crystal  symmetry  system  method  remark  ⁶⁹Ga principal hyperfine coupling constant (smallest in magnitude) [MHz]  intermediate-magnitude principal value of the ⁶⁹Ga hyperfine tensor [MHz]  ⁶⁹Ga A-tensor eigenvalue of largest magnitude [MHz]
β-Ga$_{2}$O$_{3}$  C2/m  Ga-site Sr, charge 0, spin 1/2, on the Ga site with 6 O at a mean 2.00 Å, about C1 symmetry, nucleus: Ga with 4 O at 1.82 to 1.86 Å, 2.92 Å from the atom with the most spin  HSE06  a lower, rearranged state exists; the isotropic part lacks core polarization  -32.0  -32.9  -34.4
wurtzite GaN  P6$_{3}$mc  Ga-site Sc neighboring a vacant N site, charge +2, spin 1/2, about Cs symmetry, nucleus: Ga with 4 N at 1.93 to 2.00 Å, 5.52 Å from the atom with the most spin, mean of 2 alike  HSE06  rough, as it's sensitive to the k-mesh; the isotropic part lacks core polarization  24.2  24.5  30.4